Computed values

According to r2SCAN+U, CsVMo2O8 [P-3m1] has a pressure derivative of the band gap of -27.1 meV/GPa, a calculated volume deformation potential of the band gap aV of 0.65 eV, a calculated dE_g^dir/d ln V of 0.65 eV, a normalized volume derivative of the magnetic moment, (V/M)(dM/dV) of 0.03 and a bulk modulus of 24.0 GPa.

According to r2SCAN+rVV10, C3H9N3O3 [P-1, #2] has a pressure derivative of the band gap of 21.5 meV/GPa, a calculated volume deformation potential of the band gap aV of -0.29 eV, a calculated dE_g^dir/d ln V of -0.34 eV and a bulk modulus of 13.6 GPa.

At the r2SCAN+rVV10 level, AsF7Pb [P-1, #2] shows a pressure derivative of the band gap of -65.8 meV/GPa, a calculated volume deformation potential of the band gap aV of 2.63 eV, a calculated dE_g^dir/d ln V of 2.51 eV and a bulk modulus of 39.9 GPa.

At the r2SCAN level, Ca2ILiO6 [P21/c, #14] shows a pressure derivative of the band gap of 55.9 meV/GPa, a calculated volume deformation potential of the band gap aV of -5.12 eV, a calculated dE_g^dir/d ln V of -5.18 eV and a bulk modulus of 91.5 GPa.

At the r2SCAN+rVV10 level, C7H5MnNO5 [P21/c, #14] shows a pressure derivative of the band gap of -101 meV/GPa, a calculated volume deformation potential of the band gap aV of 3.21 eV, a calculated dE_g^dir/d ln V of 3.21 eV, a normalized volume derivative of the magnetic moment, (V/M)(dM/dV) of 0.02 and a bulk modulus of 32.0 GPa.

According to r2SCAN+rVV10, Br2Cl2Fr2Pb [I4/mmm, #139] has a pressure derivative of the band gap of -125 meV/GPa, a calculated volume deformation potential of the band gap aV of 2.37 eV, a calculated dE_g^dir/d ln V of 2.37 eV and a bulk modulus of 18.9 GPa.

At the r2SCAN level, Cu2MnS4Zr [I-42m, #121] shows a pressure derivative of the band gap of 2.5 meV/GPa, a calculated volume deformation potential of the band gap aV of -0.18 eV, a calculated dE_g^dir/d ln V of -0.18 eV, a normalized volume derivative of the magnetic moment, (V/M)(dM/dV) of 0.12 and a bulk modulus of 73.8 GPa.

At the r2SCAN+rVV10 level, Al2Br7K [P21/c, #14] shows a pressure derivative of the band gap of -23.5 meV/GPa, a calculated volume deformation potential of the band gap aV of 0.24 eV, a calculated dE_g^dir/d ln V of 0.24 eV and a bulk modulus of 10.4 GPa.